DFT results

We ran HSE on a Ge vacancy near the interface of SiO2 on Si0.5Ge0.5(001) strained to Si (6.2 Å into the Si0.5Ge0.5 from interface 2, at a site bonded to 2 Ge + 2 Si) (remark: one site in one model; not converged with the cell's size; this method missed its lab check) and found that its defect transition level above the valence band of Si$_{0.5}$Ge$_{0.5}$ for charge 0 → -1, without lattice relaxation after the transition is 0.36 eV, its Franck-Condon shift in the final state of the 0 → -1 charge transition is 0.17 eV, its defect transition level above the valence band of Si$_{0.5}$Ge$_{0.5}$ for charge -1 → 0, without lattice relaxation after the transition is 0.02 eV, its Franck-Condon shift in the final state of the -1 → 0 charge transition is 0.17 eV and its configuration coordinate displacement ΔQ for the 0/-1 transition is 2.5 amu^½ Å.